crystal & case & method & remark & ΔG(separated reactants → adduct IM3) at 25 °C [kJ mol⁻¹] & Gibbs energy of TS4 with respect to the separated reactants at 25 °C, step with Si-O bond scission and 2 H transfers [kJ mol⁻¹] & G$_{rel}$ of the 4th intermediate (adduct, 25 °C, separated reactants as reference) [kJ mol⁻¹] & Gibbs energy change from the separated reactants to the fifth transition state (Si–N bond rupture) at 25 °C [kJ mol⁻¹] & free energy of the product complex with respect to the isolated reactants at 25 °C [kJ mol⁻¹] \\
\hline
Si–N bond scission in aqueous SiF$_3$-NHSi(CH$_3$)$_3$, a molecular model of SiCN, by H2O with the aid of H$_3$PO$_4$ & 3 additional explicit H₂O, etchant at 1 mol L⁻¹, associative reaction path & ωB97M-V/SMD//B3LYP-D4 & this method missed its lab check & -42.0 & 18.3 & -6.4 & 13.1 & -52.7 \\